Simulation summary

H atom transfer from adsorbed C2H6 to the Al-terminated Ni2Al3(10-11) surface, leaving C2H5* / rev-vdW-DF2 / C-H distance in the transition state (breaking bond) 1.49 Å / magnitude of the transition state's imaginary frequency (rigid slab) 1268 cm-1 / net Bader charge on the adsorbate in the transition state -0.75 e / zero-point correction to the forward barrier -0.17 eV
amorphous InGaZnO4 surface carrying 6.9 × 10¹⁴ OH/cm², band of the C-N stretch of NH bonded to C and Si (mixed with the rock of CH3 bonded to C; Si-N stretch of NH bonded to C and Si; one mode per cell) at the reacting site before the step O-H* + O-SiH2(NHtBu)* → (O)2SiH2* + tBuNH2 (earlier: SiH2(NHtBu)2 binds at O-H and loses NHtBu as tBuNH2), 1.2 nm² cell / rev-vdW-DF2 (remark: one small patch, and a learned potential made the glass) / mean length of the stretching bonds 1.488 Å
β-Si3N4(0001) termination carrying 6.0 NH2 + 6.0 NH per nm², Zr atom (in a molecule with no bond to the surface; bonded to 3 N and 5 C) of intact adsorbed ZrCp(NMe2)3, coverage 0.67 per nm² / r2SCAN ΔSCF on r2SCAN+rVV10 geometries (remark: not checked against measurements; less sure for a transition metal in a compound) / core-level Zr 3d5/2 binding-energy shift (relative to Zr bonded to 3 N and 5 C in gaseous ZrCp(NMe2)3) -0.56 eV / initial-state part of the Zr 3d5/2 shift (relative to Zr bonded to 3 N and 5 C in gaseous ZrCp(NMe2)3) 0.19 eV / final-state (screening) part of the Zr 3d5/2 shift (relative to Zr bonded to 3 N and 5 C in gaseous ZrCp(NMe2)3) -0.75 eV
(101)-oriented alpha-cristobalite SiO2 with a silanol number of 4.9 OH/nm2 (all single silanols), reaction La-O-H* + Zr(NMe2)4 → La-O-Zr(NMe2)3* + HNMe2 (next cycle's ligand exchange; following O-H* + LaCp3 → O-La(C5H5)2* + CpH and then O-La(C5H5)2* + H2O → O-La(C5H5)(OH)* + CpH and then O-La(C5H5)(OH)* + H2O → O-La(OH)2* + CpH; the grafted La is bonded to two O and two OH of the surface), 1.63 nm² cell / r2SCAN+rVV10 (remark: not checked against measurements; the starting surface has a lower form) / reaction energy (from the separated reactants to the separated products) -1.85 eV / reaction energy (from the separated reactants to the adsorbed products, before desorption) -2.97 eV / desorption energy of the gaseous product 1.12 eV
gallium arsenide, W_Ga, net spin 2 μB at charge +1 and 1 μB at charge 0 / r²SCAN (remark: the spin is unsure; such barriers missed their lab check, and real ones can be far lower) / Marcus capture barrier (electron capture at charge +1) 0.07 eV / classical capture barrier from the configuration-coordinate curves (hole capture at charge 0) 2.10 eV / Marcus capture barrier (hole capture at charge 0) 1.85 eV
rutile TiO2/SiO2 (101) superlattice, 3 and 1 cation planes in turn, stress-free, space group P21/c, the ideal rutile cell's axes, single domain at 0 K and fixed strain / LDA (remark: the same calculation in r2SCAN+rVV10 missed its lab check; undoped rutile TiO2 comes out much too soft) / lowest principal static permittivity 70.2 / middle principal static permittivity 76.3 / highest principal static permittivity 92.5
monoclinic HfO2(001) after amination, with bridge-bonded NH2 at 3.8 nm⁻² and bridge-bonded OH at 3.8 nm⁻², P atom (bonded to 3 H, and to Hf of the surface) of intact adsorbed PH3, coverage 0.95 per nm² / r2SCAN+rVV10 (remark: the surface is metastable, as it has a lower form) / shortest bond length P-H 1.41 Å / longest bond length P-H 1.42 Å / bond length P-Hf (to the surface) 2.98 Å / height above the adsorbate-free surface's top heavy atom 1.4 Å
aluminum nitride, Ca_Al–Zn_Al pair, charge 0, spin 1, about C1 symmetry, nucleus: N with 2 Al at 1.86 Å, 1 Zn at 2.04 Å and 1 Ca at 2.20 Å, 3.8 Å from the atom with the most spin / HSE / isotropic ¹⁴N hyperfine coupling a 10.8 MHz / axial ¹⁴N hyperfine coupling b (A∥ = a + 2b) 17.0 MHz / quadrupole coupling eQVzz/h of ¹⁴N 5.41 MHz / field-gradient asymmetry η 0.06 / net spin on the atom (in its Voronoi cell) 0.729 electrons / net s spin on the atom (in its PAW sphere) 0.017 electrons